crystal, space group, system, theory, remark, theoretical VBM–CBM gap [eV], measured
InNF, "C2/m, no. 12", -, HSE06, -, 2.8, -
Ag12Sn3Sb, Fmm2, -, r2SCAN, -, 0.0, -
C6H8N3O5Re, "P-1, no. 2", under 4 GPa, HSE06+D3(BJ), -, 4.2, -
InScBi, P4/nmm, on the lattice of MgScBi, vdW-DF2, -, 0.0, -
MgRuIn, Amm2, -, r²SCAN+D3(BJ), -, 0.0, -
TiCoFe4, "F-43m, no. 216", -, r2SCAN, doubtful, 0.0, -
xenon tetrafluoride (XeF4), "I4/m, no. 87", under 4 GPa, GW (G₀W₀@PBEsol), -, 6.6, -
Zn2HgS2Te, "I-4m2, no. 119", under 1.5 GPa, HSE06, -, 1.4, -
germanium (Ge), "C2/m, no. 12", -, r2SCAN, -, 0.0, -
TaW3Se6Te2, P-6m2, -, r²SCAN+D3(BJ)+SOC, -, 0.0, -
LiNbO3-type lithium tantalate, -, "+2% strain along [1-100], no Poisson relaxation", HSE06, -, 5.2, unstrained LiTaO3 (R3c): band gap = 4.7 eV
SrZrSbPO8, "Cm, no. 8", same cell size and shape as SrZrSbAsO8, MS2, -, 3.4, -
In4Ga2Se5S, P3m1, at 8 GPa, HSE06+D3, -, 1.4, -
ordered Sr3Si0.75Ge0.25O, "Pm, no. 6", "+3% strain along [001], no Poisson relaxation", HSE06, -, 1.0, -
Pb2RuTaO6, "P4/mmm, no. 123", -, TPSS, -, 0.0, -
ReNiSn, P-43m, at 10 GPa, PBEsol+DMFT, -, 0.0, -
β-O, R-3m, -, HISS, -, 5.4, -
MoSeTe, "P-1, no. 2", -, HSE06+D3(BJ), -, 0.0, -
iridium pernitride (IrN2), "P21/c, no. 14", -, HSE06, -, 1.0, -
CaCu2Al, "R-3m, no. 166", same cell size and shape as BaCu2Al, HSE12s, -, 0.0, -
Al3BNP3, "Cm, no. 8", "(010) biaxial strain, ε = +2%", PBEsol, -, 0.0, -
Pb2SBr2, "R-3m, no. 166", -, GW (G₀W₀@HSE06), -, 2.5, -
CuMnO2, P-1, +2% biaxial strain in the (001) plane, r2SCAN, doubtful, 0.9, -
Li2YScSe4, "P2/m, no. 10", -, PBE0, -, 2.8, -